First-principles data

Task: estimate the GGA-PBE result for Cu3Au-type Pt₃Zn.
Answer: DOS within ~0.2 eV of E_F 0.890 states/eV per atom

Q: What does vdW-DF2 give for the (001) surface of TiGeSi (C2/c) (6.5 Å film)?
A: The DOS within ~0.2 eV of E_F is 0.961 states/eV per atom.

Task: estimate the GGA-PBEsol result for TiRuO₄ (Cmmm, #65).
Answer: DOS within ~0.2 eV of E_F 0.692 states/eV per atom

Q: What does GGA-PBEsol give for the (001) AuSn₂ surface (I4/mmm, #139) (12.9 Å film)?
A: The DOS within ~0.2 eV of E_F is 0.380 states/eV per atom.

Q: What does GGA-PBEsol give for a (100)-oriented surface of vanadium dioxide(R) (9.1 Å film)?
A: The DOS within ~0.2 eV of E_F is 0.392 states/eV per atom and the spin polarisation near the Fermi level is 96.24 %.

Task: estimate the GGA-PBEsol result for the (010) surface of C54 TiSi2 (Fddd) (10.3 Å film).
Answer: DOS within ~0.2 eV of E_F 0.547 states/eV per atom

Task: estimate the GGA-PBE result for TaWMo₂ (Fm-3m, #225).
Answer: DOS within ~0.2 eV of E_F 0.454 states/eV per atom and ⟨v_F⟩ 7.344 10⁵ m/s

Q: What does DFT-LDA give for PtSeTe (P3m1, #156)?
A: The DOS within ~0.2 eV of E_F is 0.333 states/eV per atom and the ⟨v_F⟩ is 5.396 10⁵ m/s.